formula; space group; functional; result
Au₂CoLa₈Rh; P2/m, no. 10; r²SCAN; enthalpy of formation -0.40 eV per atom
CdMg₆O₈Zn; P4/mmm, no. 123; r2SCAN shifted to the HSE06 gap; "long-wavelength refractive index 1.81; ε_inf 3.27; n at 589 nm 1.84; birefringence Δn at long wavelengths 0.018; birefringence at 589 nm 0.021; Abbe coefficient 43"
LiSe₂Zr; P3̄m1, no. 164; r²SCAN; "shear modulus μ 38.3 GPa; E-modulus 93.5 GPa; Poisson's ratio 0.22; D_calc 5.26 g/cc; inverse volume compressibility 55.5 GPa; AU 0.25"
P₄Sn₃; R3̄m, no. 166; r2SCAN+rVV10; Fermi-level density of states 0.21 per eV per atom